Task: estimate the HSE06 result for AlGaN₄Y₂ (space group No. 160) (fixed Y₂ScGaN₄ cell).
Answer: calculated band gap 1.69 eV

Q: What does revPBE+D3(BJ) give for Al₂AsInN₂ (space group No. 156)?
A: The mean atomic volume is 14.5 Å³ per atom.